Calculated properties

According to r²SCAN+U, Na3Mg2MoO6 [C2/m] has a highest spin moment in any atom-centred sphere of 0.54 Bohr magnetons.
At the r2SCAN meta-GGA level, Pd2 Pt1 Rh1 V2 [No. 26] shows a highest spin moment in any atom-centred sphere of 1.64 Bohr magnetons and an energy of the lowest competing magnetic order relative to the lowest altermagnetic order of -7.1 meV per magnetic atom.
At the r²SCAN+U level, PdCr2O6 [Pnnm] shows a highest spin moment in any atom-centred sphere of 1.75 Bohr magnetons and an energy of the lowest competing magnetic order relative to the lowest altermagnetic order of -50 meV per magnetic atom.
According to r²SCAN+U, Br4 I2 K2 U1 [No. 12] has a highest spin moment in any atom-centred sphere of 1.97 Bohr magnetons.
At the r²SCAN+U level, Ca2 Ir1 Ni1 O6 [No. 12] shows a highest spin moment in any atom-centred sphere of 1.67 Bohr magnetons.
According to r²SCAN+U, Ra2CoF6 [I4/mmm] has a highest spin moment in any atom-centred sphere of 2.59 Bohr magnetons.
At the r2SCAN meta-GGA level, Au2 Nb1 V2 [No. 139] shows a highest spin moment in any atom-centred sphere of 1.85 Bohr magnetons.
According to r2SCAN meta-GGA, Al1 Hf1 Sc6 [No. 123] has a highest spin moment in any atom-centred sphere of 0.24 Bohr magnetons.
At the r2SCAN meta-GGA level, Zr2CoPd [Amm2] shows a highest spin moment in any atom-centred sphere of 1.12 Bohr magnetons.
At the r²SCAN+U level, Bi1 Fe1 O6 Sc2 [No. 146] shows a highest spin moment in any atom-centred sphere of 4.01 Bohr magnetons.
At the r²SCAN+U level, Bi1 Cu1 F6 [No. 225] shows a highest spin moment in any atom-centred sphere of 1.15 Bohr magnetons.
At the r²SCAN+rVV10 level, Mn2 Rh1 Te6 [No. 162] shows a highest spin moment in any atom-centred sphere of 3.60 Bohr magnetons.
At the r2SCAN meta-GGA level, LaMnNi2 [R-3m] shows a highest spin moment in any atom-centred sphere of 3.62 Bohr magnetons.
At the r²SCAN+U level, Ba2 Cl1 Cr1 O3 [No. 129] shows a highest spin moment in any atom-centred sphere of 2.32 Bohr magnetons.
At the r2SCAN meta-GGA level, Ag3 F9 Hf1 [No. 9] shows a highest spin moment in any atom-centred sphere of 0.46 Bohr magnetons, an average spin splitting in the highest 1 eV of occupied states of 0.014 eV, an average spin splitting in the lowest 1 eV of unoccupied states of 0.010 eV and an energy of the lowest competing magnetic order relative to the lowest altermagnetic order of 0.3 meV per magnetic atom.
According to r²SCAN+rVV10, Co1 K5 O2 Po1 [No. 123] has a highest spin moment in any atom-centred sphere of 1.68 Bohr magnetons.
According to r²SCAN+U, Co1 Cr1 O6 W1 [No. 102] has a highest spin moment in any atom-centred sphere of 2.36 Bohr magnetons, an average spin splitting in the highest 1 eV of occupied states of 0.081 eV, an average spin splitting in the lowest 1 eV of unoccupied states of 0.053 eV and an energy of the lowest competing magnetic order relative to the lowest altermagnetic order of -5.8 meV per magnetic atom.
At the r²SCAN+rVV10 level, Cr1 Rh1 Te4 [No. 10] shows a highest spin moment in any atom-centred sphere of 3.02 Bohr magnetons.
At the r2SCAN meta-GGA level, Fe2 Ir6 Ru1 [No. 2] shows a highest spin moment in any atom-centred sphere of 3.07 Bohr magnetons.
According to r2SCAN meta-GGA, H4 Pu2 Se1 [No. 166] has a highest spin moment in any atom-centred sphere of 4.24 Bohr magnetons.
According to r2SCAN meta-GGA, Zr2Co2Zn3 [C2/m] has a highest spin moment in any atom-centred sphere of 1.14 Bohr magnetons.
At the r2SCAN meta-GGA level, Co4 Ga5 Ti1 [No. 123] shows a highest spin moment in any atom-centred sphere of 0.84 Bohr magnetons.
According to r²SCAN+U, Cr1 F4 Mn1 [No. 14] has a highest spin moment in any atom-centred sphere of 4.22 Bohr magnetons, an average spin splitting in the highest 1 eV of occupied states of 0.013 eV, an average spin splitting in the lowest 1 eV of unoccupied states of 0.028 eV and an energy of the lowest competing magnetic order relative to the lowest altermagnetic order of 0.8 meV per magnetic atom.
At the r2SCAN meta-GGA level, C1 Ge2 N1 V4 [No. 164] shows a highest spin moment in any atom-centred sphere of 0.86 Bohr magnetons.
According to r2SCAN meta-GGA, Zr2V2FeCo [Amm2] has a highest spin moment in any atom-centred sphere of 2.37 Bohr magnetons and an energy of the lowest competing magnetic order relative to the lowest altermagnetic order of -57 meV per magnetic atom.
According to r²SCAN+U, H5 N1 O7 Se2 V1 [No. 11] has a highest spin moment in any atom-centred sphere of 0.72 Bohr magnetons.
According to r2SCAN meta-GGA, Au1 Cr2 Pd6 [No. 69] has a highest spin moment in any atom-centred sphere of 3.28 Bohr magnetons.
According to r2SCAN meta-GGA, Ta2MnPt9 [P4/mmm] has a highest spin moment in any atom-centred sphere of 4.29 Bohr magnetons.
According to r2SCAN meta-GGA, Sc4CoRh2Au [R-3m] has a highest spin moment in any atom-centred sphere of 1.52 Bohr magnetons.
According to r2SCAN meta-GGA, Co1 N1 Ta3 [No. 2] has a highest spin moment in any atom-centred sphere of 0.58 Bohr magnetons.
At the r2SCAN meta-GGA level, Ir3 La2 Rh1 Sb4 [No. 115] shows a highest spin moment in any atom-centred sphere of 0.44 Bohr magnetons.
At the r2SCAN meta-GGA level, Nb3 Ru1 S6 [No. 182] shows a highest spin moment in any atom-centred sphere of 0.24 Bohr magnetons, an average spin splitting in the highest 1 eV of occupied states of 0.005 eV, an average spin splitting in the lowest 1 eV of unoccupied states of 0.006 eV, a highest degree of spin polarisation of an electric current of 0.0 % and an energy of the lowest competing magnetic order relative to the lowest altermagnetic order of 2.9 meV per magnetic atom.